At the HSE06 hybrid DFT level, the (100) surface of Ba2HoTaO6 in I4/m (5.9 Å film) shows an EA of 1.13 eV. At the r2SCAN meta-GGA level, the (001) surface plane of PdPb₂Cl₆ in P2₁/c, #14 (16.1 Å film) shows an EA of 4.80 eV. According to r2SCAN meta-GGA, the (010) surface plane of Cd₅Se₃Te₂ in R3m, #160 (8.8 Å film) has an EA of 4.05 eV. According to DFT-LDA, the (010) surface of Ga3AlSeTe5 in Cm (4.1 Å film) has an EA of 4.14 eV. At the HISS+SOC level, the (010) surface plane of HgAg₂GeS₃Se in Cm, #8 (15.9 Å film) shows an EA of 4.89 eV. According to r2SCAN+rVV10+SOC, the (001) surface plane of PbF₃ in Fm3̄m, #225 (9.0 Å film) has an EA of 5.44 eV. At the r2SCAN+D3(BJ) level, an isolated sheet of ZrSe₂I₂ in C2/m, #12 (2 layers) shows an EA of 4.46 eV. According to HSE06 hybrid DFT, the (010) surface plane of AgSbTe₂ in C2/m, #12 (8.6 Å film) has an EA of 4.01 eV. At the HSE06+D3(BJ) level, an isolated sheet of USb₂O₆ in C2/m, #12 (1 layer) shows an EA of 3.20 eV. According to AM05, the (010) surface plane of TiRb₂Br₄I₂ in C2/m, #12 (3.7 Å film) has an EA of 4.32 eV. At the HISS level, the (100) surface of SrGeOSe2 in P212121 (9.3 Å film) shows an EA of 3.13 eV. According to r2SCAN+rVV10, the (001) surface plane of FeMgF₄ in C2/c, #15 (7.1 Å film) has an EA of 3.86 eV. At the DFT-LDA level, the (100) surface of Ga2AlP3 in C2 (5.8 Å film) shows an EA of 5.20 eV. According to r2SCAN meta-GGA, the (100) surface plane of AgLi₂NaI₄ in I4̄2m, #121 (13.2 Å film) has an EA of 3.06 eV. At the HSE06 hybrid DFT level, the (010) surface plane of In₃BAs₂Sb₂ in Cm, #8 (8.4 Å film) shows an EA of 3.82 eV. At the HSE06 hybrid DFT level, the (100) surface of CdHg4S2Se3 in Imm2 (8.5 Å film) shows an EA of 4.55 eV.